DFT results

Crystal, Case, Method, Remark, Result
"Sr:Hf0.5Zr0.5O2 in the antipolar Pbca phase, 6.25 cation% Sr, with compensating V_O on 3.12% of O sites", "in-plane cell vectors of the polar phase's (111) plane scaled by 0% biaxial strain, own orientation of lowest energy, one special quasi-random Hf15Zr15Sr2O62 cell", r2SCAN+rVV10, not checked against measurements, calculated band-gap energy (counting any defect levels) 4.35 eV
polar orthorhombic (Pca21) HfO2 with Al on 12.5% of the cation sites and compensating vacancies on 3.12% of the O sites, "(111) film at -2% biaxial strain, one quasi-random Hf28Al4O62 cell, uniform polarization reversal through the tetragonal structure", HSE06 on r2SCAN+rVV10 geometries, a more distorted form of the stress-free polar phase is lower; the tetragonal structure is distorted, calculated band-gap energy (at the transition state) 5.70 eV